Crystal & Symmetry & System & Method & Remark & Result \\
\hline
m-ZrO$_2$ & - & Hf$_\text{Zr}$-C$_\text{O}$ pair, charge +1, spin 1/2, on the O site with 3 Zr at a mean 2.09 Å, about C1 symmetry, nucleus: O with 3 Zr at 2.05 to 2.15 Å, 2.75 Å from the atom with the most spin & HSE06 hybrid DFT & - & ¹⁷O Fermi contact term -6.99 MHz; uniaxial hyperfine constant b of the oxygen-17 nucleus (A∥ = a + 2b) -3.81 MHz; net spin within the atom's Voronoi cell 0.030 electrons; PAW-sphere s spin population of the atom 0.001 electrons; net p-electron spin within the atom's projector augmented-wave sphere 0.017 electrons \\
monoclinic HfO2 & P21/c & Al on Hf's site next to Sn on Hf's site, charge 0, spin 1/2, about C1 symmetry, nucleus: O with 1 Sn at 2.04 Å and 2 Hf at 2.07 to 2.17 Å, 2.77 Å from the atom with the most spin & r2SCAN on HSE06 geometries & a lower, rearranged state exists; in a test radical the isotropic part was over 25% off the all-electron value & ¹⁷O Fermi contact term -8.28 MHz; uniaxial hyperfine constant b of the oxygen-17 nucleus (A∥ = a + 2b) -8.05 MHz \\
sapphire (Al$_2$O$_3$) & - & N$_\text{O}$-Hf$_\text{Al}$ pair, charge -1, spin 1/2, about C1 symmetry, nucleus: O with 4 Al at 1.85 to 1.98 Å, 3.36 Å from the atom with the most spin & PBEsol on HSE06 geometries & - & ¹⁷O Fermi contact term -29.7 MHz; uniaxial hyperfine constant b of the oxygen-17 nucleus (A∥ = a + 2b) -1.08 MHz; ¹⁷O quadrupole coupling constant 2.11 MHz; net spin within the atom's Voronoi cell 0.027 electrons \\
wurtzite ZnO & - & Ni$_\text{Zn}$, charge 0, spin 1, about Cs symmetry, nucleus: O with 3 Zn at 1.96 to 1.97 Å and 1 Ni at 1.99 Å, 1.99 Å from the atom with the most spin & HSE06 hybrid DFT & rough, as it's sensitive to the k-mesh & ¹⁷O Fermi contact term -1.10 MHz; uniaxial hyperfine constant b of the oxygen-17 nucleus (A∥ = a + 2b) 1.13 MHz \\